Simulation summary

Formula; Space group; Functional; 400–700 nm absorption cross section per volume of a sphere in water in the small-particle limit [μm²/μm³]; 700–1350 nm absorption cross section per volume of a sphere in water in the small-particle limit [μm²/μm³]
LiAg3Cl6; Cmmm; r²SCAN; 16; 17
cubic MoMnIrSi; F-43m; r²SCAN; 7.6; 2.1
cubic ScMgAgAu; F-43m; r²SCAN; 32; 4.6
orthorhombic Ag5In; Cmmm; r²SCAN; 25; 1.0
orthorhombic Mn2Ni3Ir3; Pmmm; r²SCAN; 8.9; 3.3
Ca3Cu2In7; R-3m; r²SCAN; 16; 4.1
tetragonal SrMg8Ga4; I4/mmm; r²SCAN; 10; 2.4
Y6ZnTe5; C2/m; r²SCAN+rVV10; 17; 12
tetragonal Sr2Pd3CuSi4; P-4m2; r²SCAN; 37; 4.7
tetragonal Ir2ZnIn; P4/mmm; r²SCAN; 17; 7.6
orthorhombic BaPdSnSb; Cmcm; r²SCAN+rVV10; 24; 7.4
tetragonal NbSe4; P4/mcc; r²SCAN; 7.7; 6.4
monoclinic Ni3PdTe8; C2/m; r²SCAN+rVV10; 21; 5.5
hexagonal LaRh2In; P63/mmc; r²SCAN; 17; 5.1
orthorhombic Ca2Pd4Sn3; Cmce; r²SCAN; 30; 4.6
orthorhombic Ti2Ni3Rh3; Pmmm; r²SCAN; 6.8; 2.3